DFT results

formula & symmetry & functional & remark & ΔH$_{f}$ [eV/atom] & experiment \\
\hline
CsCl-type MgAu & - & DFT (LDA) & - & -0.66 & - \\
monoclinic Ba$_{2}$LaCr$_{3}$O$_{9}$ & C2, #5 & PBE+U & - & -2.74 & - \\
B2 TiAl & Pm-3m & PET-OMat-S (machine-learned potential) & - & -0.27 & TiAl (P4/mmm): formation enthalpy -17.4 kcal/mol, or -0.377 eV/atom (298 K) \\
rutile tungsten dioxide & - & DFT-PBEsol & doubtful: it includes the strain energy of another functional's geometry & -1.94 & WO2 (P21/c): formation enthalpy -134 kcal/mol \\
orthorhombic ordered Hf$_{0.75}$Ti$_{0.25}$O$_{2}$ & Pmm2, #25 & SevenNet-0 (machine-learned potential) & - & -3.42 & - \\
hexagonal SbB$_{3}$N$_{4}$ & P$\bar{6}$m2, #187 & DFT (LDA) & doubtful: it includes the strain energy of another functional's geometry & 0.87 & - \\
MgZnO2 & C2/m & r2SCAN+D3(BJ) & - & -2.30 & - \\
orthorhombic Ba$_{3}$Mg$_{2}$Hf$_{3}$As$_{10}$ & Amm2, #38 & AM05 & doubtful: it includes the strain energy of another functional's geometry & -0.59 & - \\
hexagonal Gd$_{5}$NiBi$_{3}$ & P6$_{3}$/mcm, #193 & PBE+U & - & -0.69 & - \\
gallium phosphide & - & PBE+D3 & - & -0.45 & formation enthalpy -102.5 kJ/mol, or -0.5312 eV/atom (zincblende, 300 K) \\
rhombohedral ordered Cd$_{0.5}$Zn$_{0.5}$O & R$\bar{3}$m, #166 & DFT-PBE & - & -1.09 & - \\
monoclinic YSc$_{2}$InN$_{4}$ & P2/m, #10 & DFT-PBEsol & - & -1.40 & - \\
hexagonal CuIn$_{2}$SnO$_{6}$ & P$\bar{6}$m2, #187 & MACE-MPA-0 (machine-learned potential) & - & -1.38 & - \\
Y2Bi2AsCl & P3m1 & PET-OMat-S (machine-learned potential) & doubtful: it includes the strain energy of another functional's geometry & -0.71 & - \\
tetragonal KLuMn$_{2}$F$_{8}$ & I422, #97 & PBE+U & - & -3.46 & - \\
orthorhombic PbSnSSe & Pmm2, #25 & DFT-PBEsol & - & -0.48 & - \\